DFT results

With r2SCAN+rVV10, we obtain for C$_{15}$H$_{18}$O$_{4}$S (P-1) an electric field gradient V$_{zz}$ at S of -20.1 ×10²¹ V/m², an electric field gradient asymmetry η at the sulfur nucleus of 0.19, a S quadrupolar coupling constant C$_{Q}$ (absolute value) of 33.7 MHz and a highest-frequency S NQR line of 17.0 MHz.
With r2SCAN+rVV10, we obtain for Tl3YAc2S6 (C2/m) an electric field gradient V$_{zz}$ at Y of 1.70 ×10²¹ V/m², an electric field gradient asymmetry η at the yttrium nucleus of 0.53, an electric field gradient V$_{zz}$ at Ac of 15.4 ×10²¹ V/m² and an electric field gradient asymmetry η at the actinium nucleus of 0.19.
Calculations on SbOF3 (Cmcm) with r2SCAN+rVV10 yield a ΔH$_{f}$ of -2.16 eV per atom.
With r2SCAN + spin-orbit coupling, we obtain for magnesium acetylide (MgC$_{2}$) (P4$_{2}$/mnm) a valence-band spin splitting of 0.00 meV, a valence-band spin-splitting strength α$_{v}$ of 0.00 eV Å, a spin-splitting energy ΔE (CB) of 0.00 meV and a linear spin-splitting coefficient of the conduction band of 0.00 eV Å.
Calculations on Li2Dy2ZrS6 (C2/m) with r2SCAN shifted to the HSE06 gap yield a refractive index at 589 nm normal to the ab plane of 2.47, a n (E ∥ a, λ = 589 nm) of 2.68 and a refractive index n$_{b}$ at 589 nm of 2.70.
With r2SCAN+rVV10, we obtain for Rb$_{4}$Tl$_{3}$AgBr$_{8}$ (rubidium thallium silver bromide) (R-3m) a mean Bader effective charge Q$_{B}$ of Rb of 0.83 e, a mean Bader effective charge Q$_{B}$ of Tl of 0.66 e, a mean Bader effective charge Q$_{B}$ of Ag of 0.56 e and a mean Bader effective charge Q$_{B}$ of Br of -0.73 e.
With r²SCAN, we obtain for Sr3Re2O9 (R-3m) a density of states at the Fermi level with spin-orbit coupling of 0.27 per eV per atom.
With r2SCAN+U, we obtain for Zn$_{2}$Ni$_{3}$SbO$_{8}$ (R-3m) a logarithmic derivative of the magnetic moment with respect to volume of 0.20 and a bulk modulus B of 173 GPa.
Calculations on RbNa$_{3}$Cu$_{2}$As$_{2}$ (rubidium sodium copper arsenide) (Pm) with r²SCAN yield a mean Rb Bader volume of 26.7 Å3, a mean Na Bader volume of 11.0 Å3, a mean Cu Bader volume of 22.2 Å3 and a mean As Bader volume of 42.1 Å3.
Calculations on CdCl2-type cadmium bromide (R-3m) with r2SCAN+rVV10 yield a mean Bader effective charge Q$_{B}$ of Cd of 1.08 e and a mean Bader effective charge Q$_{B}$ of Br of -0.54 e.
With r2SCAN+rVV10, we obtain for C$_{17}$H$_{14}$ClFN$_{2}$O (P-1) a calculated smallest valence-to-conduction band separation at the same k-point of 2.93 eV.
Calculations on TbH2Br (R-3m) with r2SCAN+rVV10 yield an electron effective mass of 0.79 m_e.